{"formula": "SnGeS2", "sg": "Pmc21", "xc": "PBE+rVV10L", "remark": "doubtful: it includes the strain energy of another functional's geometry", "heat of formation [eV per atom]": -0.4}
{"formula": "ZrHfNbN3", "sg": "Imm2", "xc": "PBE", "heat of formation [eV per atom]": -1.6}
{"formula": "Sc2AlBi3", "sg": "P-6m2, #187", "xc": "BLYP", "remark": "doubtful: it includes the strain energy of another functional's geometry", "heat of formation [eV per atom]": -0.3}
{"formula": "HfZrV2O8", "sg": "C222, #21", "xc": "PBEsol", "heat of formation [eV per atom]": -3.0}
{"formula": "TaMoN2", "sg": "P3m1", "xc": "r2SCAN", "heat of formation [eV per atom]": -0.9}
{"formula": "LiPdGa2", "sg": "Fm-3m, #225", "xc": "LDA", "heat of formation [eV per atom]": -0.6}
{"formula": "Cu3BrI2", "sg": "Cm, #8", "case": "ordered variant in Cm", "xc": "vdW-DF", "heat of formation [eV per atom]": -0.5}
{"formula": "V4Si3Sb5", "sg": "P-4m2, #115", "xc": "PBE", "heat of formation [eV per atom]": -0.1}